DFT results

1. Co₂NiW (No. 119): SevenNet-l3i5 (machine-learned potential) shear modulus (VRH average) 98.80 GPa, VRH-averaged elastic modulus E 264.4 GPa, elastic stiffness constant C11 329.3 GPa, elastic stiffness constant C12 270.7 GPa, elastic stiffness constant C13 219.1 GPa, elastic stiffness constant C33 373.1 GPa
2. Co₆Nb₆Ta (No. 166): SevenNet-l3i5 (machine-learned potential) shear modulus (VRH average) 42.65 GPa, VRH-averaged elastic modulus E 120.0 GPa, elastic stiffness constant C11 292.6 GPa, elastic stiffness constant C12 178.4 GPa, elastic stiffness constant C13 169.8 GPa, elastic stiffness constant C33 305.7 GPa
3. C₁₆H₂₂Br₆F₂P₂Sn (No. 2): SevenNet-l3i5+D3(BJ) (machine-learned potential) shear modulus (VRH average) 4.66 GPa, VRH-averaged elastic modulus E 12.22 GPa, Poisson's ratio (Voigt–Reuss–Hill average) 0.310
4. Hg₄Mg₂SeTe₅ (No. 8): PET-MAD-S 1.6 (machine-learned potential) shear modulus (VRH average) 12.44 GPa, VRH-averaged elastic modulus E 33.77 GPa, Poisson's ratio (Voigt–Reuss–Hill average) 0.358, longitudinal acoustic velocity (polycrystalline average) 2.955 km/s, polycrystalline transverse sound velocity 1.391 km/s, elastic-constant Debye temperature TD 144.2 K
5. Ca₃GeSe₄ (No. 123), fixed Ca₃SnSe₄ cell: MACE-MPA-0 (machine-learned potential) shear modulus (VRH average) 29.24 GPa, VRH-averaged elastic modulus E 71.17 GPa, elastic stiffness constant C11 84.26 GPa, elastic stiffness constant C12 31.27 GPa, elastic stiffness constant C13 16.24 GPa, elastic stiffness constant C33 82.77 GPa
6. Rb2AuCuSe2 (C2/m): PBEsol shear modulus (VRH average) 6.87 GPa, VRH-averaged elastic modulus E 18.16 GPa, Poisson's ratio (Voigt–Reuss–Hill average) 0.321, longitudinal acoustic velocity (polycrystalline average) 2.310 km/s, polycrystalline transverse sound velocity 1.185 km/s
7. TaPt2Ni (Pmmn): MACE-MPA-0 (machine-learned potential) shear modulus (VRH average) 92.79 GPa, VRH-averaged elastic modulus E 248.6 GPa, Poisson's ratio (Voigt–Reuss–Hill average) 0.340, longitudinal acoustic velocity (polycrystalline average) 4.640 km/s, polycrystalline transverse sound velocity 2.287 km/s, elastic-constant Debye temperature TD 311.8 K
8. AlScSe₂Te₂Zn (No. 5): PET-MAD-S 1.6 (machine-learned potential) shear modulus (VRH average) 14.61 GPa, VRH-averaged elastic modulus E 37.98 GPa, Poisson's ratio (Voigt–Reuss–Hill average) 0.300, longitudinal acoustic velocity (polycrystalline average) 3.402 km/s, polycrystalline transverse sound velocity 1.820 km/s, elastic-constant Debye temperature TD 195.7 K
9. AsCaHZn (No. 166): MACE-MPA-0 (machine-learned potential) shear modulus (VRH average) 39.47 GPa, VRH-averaged elastic modulus E 94.69 GPa, elastic stiffness constant C11 109.0 GPa, elastic stiffness constant C12 32.62 GPa, elastic stiffness constant C13 22.43 GPa, elastic stiffness constant C33 100.8 GPa
10. AgBiSiSe4 (P1): PET-OMAD-S (machine-learned potential) shear modulus (VRH average) 9.38 GPa, VRH-averaged elastic modulus E 24.83 GPa, maximum zone-centre vibrational frequency of the computational cell 434.9 cm^-1, energy relative to the I4̄ ordering -3.401 meV/atom, Poisson's ratio (Voigt–Reuss–Hill average) 0.324, longitudinal acoustic velocity (polycrystalline average) 2.473 km/s
11. C₂NiSc (No. 129): PET-OMat-S (machine-learned potential) shear modulus (VRH average) 87.22 GPa, VRH-averaged elastic modulus E 225.5 GPa, elastic stiffness constant C11 293.2 GPa, elastic stiffness constant C12 113.1 GPa, elastic stiffness constant C13 110.2 GPa, elastic stiffness constant C33 389.2 GPa
12. FeH₆NaRb₂ (No. 164): SevenNet-0 (machine-learned potential) shear modulus (VRH average) 7.49 GPa, VRH-averaged elastic modulus E 19.10 GPa, elastic stiffness constant C11 21.28 GPa, elastic stiffness constant C12 9.90 GPa, elastic stiffness constant C13 5.11 GPa, elastic stiffness constant C33 50.20 GPa
13. kesterite Cu₂S₄SiZn (No. 82): PBEsol shear modulus (VRH average) 37.55 GPa, VRH-averaged elastic modulus E 98.96 GPa, elastic stiffness constant C11 122.5 GPa, elastic stiffness constant C12 73.03 GPa, elastic stiffness constant C13 75.16 GPa
14. Au₂Mo₂O₇ (No. 2), fixed Ag₂Mo₂O₇ cell: PBEsol shear modulus (VRH average) 16.31 GPa, VRH-averaged elastic modulus E 44.27 GPa, Poisson's ratio (Voigt–Reuss–Hill average) 0.357, longitudinal acoustic velocity (polycrystalline average) 3.052 km/s, polycrystalline transverse sound velocity 1.439 km/s, elastic-constant Debye temperature TD 203.1 K
15. ordered In₀.₅Sc₀.₅N (No. 156): SevenNet-0 (machine-learned potential) shear modulus (VRH average) 58.53 GPa, VRH-averaged elastic modulus E 155.3 GPa, maximum zone-centre vibrational frequency of the computational cell 545.6 cm^-1, total energy with respect to the P3̄m1 configuration with 50% unlike-atom pairs -7.987 meV/atom, Poisson's ratio (Voigt–Reuss–Hill average) 0.327, longitudinal acoustic velocity (polycrystalline average) 6.453 km/s
16. AgAlPdZn (No. 216): PET-OMat-S (machine-learned potential) shear modulus (VRH average) 33.56 GPa, VRH-averaged elastic modulus E 92.13 GPa, elastic stiffness constant C11 136.6 GPa, elastic stiffness constant C12 112.3 GPa, elastic stiffness constant C44 64.36 GPa, Poisson's ratio (Voigt–Reuss–Hill average) 0.372
17. ordered AlSb₀.₂₅As₀.₇₅ (No. 38): MACE-MPA-0 (machine-learned potential) shear modulus (VRH average) 30.52 GPa, VRH-averaged elastic modulus E 80.08 GPa, Poisson's ratio (Voigt–Reuss–Hill average) 0.312, calculated Vickers hardness (empirical relation) 4.609 GPa, longitudinal acoustic velocity (polycrystalline average) 5.411 km/s, polycrystalline transverse sound velocity 2.829 km/s
18. O₄SiTi (No. 47): MACE-MPA-0+D3(BJ) (machine-learned potential) shear modulus (VRH average) 146.8 GPa, VRH-averaged elastic modulus E 366.4 GPa, Poisson's ratio (Voigt–Reuss–Hill average) 0.248, longitudinal acoustic velocity (polycrystalline average) 10.21 km/s, polycrystalline transverse sound velocity 5.910 km/s, elastic-constant Debye temperature TD 931.6 K
19. Sc6UO12 (R-3): PBEsol+U shear modulus (VRH average) 67.99 GPa, VRH-averaged elastic modulus E 179.6 GPa, elastic stiffness constant C11 254.2 GPa, elastic stiffness constant C12 138.2 GPa, elastic stiffness constant C13 107.9 GPa
20. Rh₁₀VW (No. 44): SevenNet-0 (machine-learned potential) shear modulus (VRH average) 58.65 GPa, VRH-averaged elastic modulus E 163.4 GPa, Poisson's ratio (Voigt–Reuss–Hill average) 0.393, longitudinal acoustic velocity (polycrystalline average) 5.207 km/s, polycrystalline transverse sound velocity 2.184 km/s, elastic-constant Debye temperature TD 303.5 K
21. CoMoRu₃Ti₃ (No. 99): CHGNet 0.3.0 (machine-learned potential) shear modulus (VRH average) 23.15 GPa, VRH-averaged elastic modulus E 66.77 GPa, elastic stiffness constant C11 226.0 GPa, elastic stiffness constant C12 192.4 GPa, elastic stiffness constant C13 173.4 GPa, elastic stiffness constant C33 205.9 GPa
22. CoFe₅Pt₆ (No. 71): PET-OMat-S (machine-learned potential) shear modulus (VRH average) 86.63 GPa, VRH-averaged elastic modulus E 225.6 GPa, Poisson's ratio (Voigt–Reuss–Hill average) 0.302, longitudinal acoustic velocity (polycrystalline average) 4.510 km/s, polycrystalline transverse sound velocity 2.402 km/s, elastic-constant Debye temperature TD 332.3 K
23. O₂V (No. 225), fixed WO₂ cell: PET-OMat-S (machine-learned potential) shear modulus (VRH average) 57.04 GPa, VRH-averaged elastic modulus E 146.7 GPa, elastic stiffness constant C11 350.2 GPa, elastic stiffness constant C12 -3.55 GPa, elastic stiffness constant C44 20.16 GPa, Poisson's ratio (Voigt–Reuss–Hill average) 0.286
24. BiSbTe (No. 62): PET-MAD-S 1.6 (machine-learned potential) shear modulus (VRH average) 12.66 GPa, VRH-averaged elastic modulus E 31.81 GPa, Poisson's ratio (Voigt–Reuss–Hill average) 0.256, longitudinal acoustic velocity (polycrystalline average) 2.286 km/s, polycrystalline transverse sound velocity 1.309 km/s, elastic-constant Debye temperature TD 133.2 K